- Au [No. 225], freestanding (111) thin film (t = 1.91 nm), 8-atomic-layer-thick film: r2SCAN (remark: not checked against measurements) excess energy over the bulk crystal (0 K) 0.100 eV/atom, excess energy per nominal surface area (0 K) 0.87 J/m²